{"formula": "N2H4* + O* → NH2NH* + OH* over Ru(0001) at an O precoverage of 5.9 per nm²", "case": "1.02 nm² cell", "xc": "r²SCAN+rVV10//rev-vdW-DF2", "remark": "not checked against measurements", "reaction energy with each species adsorbed separately [eV]": -0.25}